tetragonal LiCuSc₂Se₄ (space group #121), +5.4% shear strain between [100] and [001]
functional: r²SCAN0
computed minimum direct band gap: 3.495 eV

orthorhombic RbAg₂H₃ (space group #71)
functional: DD-PBE0
computed minimum direct band gap: 2.440 eV

hexagonal ScHfN (space group #187)
functional: HSE06 hybrid DFT
DOS within ~0.2 eV of EF: 0.232 states/eV per atom

Sn3S2Te (space group P-3m1)
functional: r2SCAN meta-GGA
average volume per atom: 26.9 A^3/atom